Calculated properties

With r2SCAN, we obtain for Y2Ag2Te3S (Cm) a r2SCAN gap without SOC of 0.82 eV.
With r2SCAN, we obtain for RbCdF3 (R-3c) a r2SCAN gap without SOC of 4.00 eV.
With r2SCAN, we obtain for C18H10O4 (P-1) a r2SCAN gap without SOC of 1.47 eV.
With r2SCAN, we obtain for MgUB2O7 (Pbcm) a r2SCAN gap without SOC of 2.60 eV.
Calculations on CdSe (Pmmn) with r2SCAN yield a r2SCAN gap without SOC of 1.18 eV. In experiments on CdSe (P63mc), the band gap is 1.7 eV (bulk).
Calculations on C20H12Cd3N14S6 (P-1) with r2SCAN yield a r2SCAN gap without SOC of 2.45 eV.
Calculations on K2ZrTe3 (P21/c) with r2SCAN yield a r2SCAN gap without SOC of 0.47 eV.
With r2SCAN, we obtain for Li6Pb2O7 (P-1) a r2SCAN gap without SOC of 1.93 eV.
Calculations on ZrSnTe4 (Cmc21) with r2SCAN yield a r2SCAN gap without SOC of 0.36 eV.
With r2SCAN, we obtain for Li3VSe2S2 (Cmm2) a r2SCAN gap without SOC of 1.87 eV.
With r2SCAN, we obtain for KSeO2F (P21/m) a r2SCAN gap without SOC of 3.85 eV.
With r2SCAN, we obtain for CsKSn2Sb2 (P3m1) a r2SCAN gap without SOC of 0.53 eV.
Calculations on Ba3Ta2S8 (P2/m) with r2SCAN yield a r2SCAN gap without SOC of 0.93 eV.
Calculations on SrCeS3 (Pnma) with r2SCAN yield a r2SCAN gap without SOC of 0.83 eV.
With r2SCAN, we obtain for Ca3SiO4Br2 (P-1) a r2SCAN gap without SOC of 5.17 eV.
With r2SCAN, we obtain for Hf7TiO16 (P-1) a r2SCAN gap without SOC of 3.30 eV.
Calculations on C10H16FeN6O2 (Cc) with r2SCAN yield a r2SCAN gap without SOC of 2.36 eV.
With r2SCAN, we obtain for Na4Ca2SiP4 (Cc) a r2SCAN gap without SOC of 1.32 eV.
Calculations on Ag2Cr2O7 (P-1) with r2SCAN yield a r2SCAN gap without SOC of 1.52 eV.
With r2SCAN, we obtain for Cs2SeBr4 (I4/mmm) a r2SCAN gap without SOC of 2.10 eV.
With r2SCAN, we obtain for IOF3 (P212121) a r2SCAN gap without SOC of 3.98 eV.
Calculations on orthorhombic Ga2Se3 (Imm2) with r2SCAN yield a r2SCAN gap without SOC of 1.10 eV. Experimentally, Ga2Se3 (β, Cc) has a band gap of 1.96 eV (300 K, indirect, electroabsorption).
With r2SCAN, we obtain for K5ReO6 (C2/m) a r2SCAN gap without SOC of 2.83 eV.
With r2SCAN, we obtain for Bi2TeSI2 (Pm) a r2SCAN gap without SOC of 1.61 eV.